orthorhombic PbCd2HgSe4 (Aem2) was studied in HSE, where its formation enthalpy equals -0.53 eV per atom.